{"formula": "rhombohedral Rb₂BiPb₃", "sg": "R3̄m, #166", "xc": "SevenNet-l3i5 (machine-learned potential)", "volume [Å³/atom]": 38}
{"formula": "orthorhombic ordered W₀.₅Mo₀.₅", "sg": "Cmmm, #65", "case": "-1.5% (001) biaxial strain", "xc": "PBE", "volume [Å³/atom]": 16}